DFT results

When interstitial O near the interface of orthorhombic Hf0.5Zr0.5O2(100) on amorphous SiO2 (0.2 Å into the orthorhombic Hf0.5Zr0.5O2 from interface 1, bonded to 1 Hf + 2 Zr at charge +1, bonded to 1 Hf + 2 Zr at charge -2) is calculated with TASK (remark: one site in one model; the defect moves or rebonds away from this site; the same calculation in HSE06 missed its lab check), the transition level above valence band of orthorhombic Hf0.5Zr0.5O2 (+1/0) is 1.30 eV and the transition level above valence band of orthorhombic Hf0.5Zr0.5O2 (0/-2) is 1.04 eV. We ran HISS on O_i near the o-Hf0.5Zr0.5O2(100)/a-Al2O3 interface (4.7 Å into the orthorhombic Hf0.5Zr0.5O2 from interface 2, bonded to 1 Hf + 2 Zr at charge 0, bonded to 2 Hf + 2 Zr at charge -2) (remark: one site in one model; the defect moves or rebonds away from this site; its depth differs with its charge; the same calculation in HSE06 missed its lab check) and found that its transition level above valence band of orthorhombic Hf0.5Zr0.5O2 (0/-2) is 2.88 eV.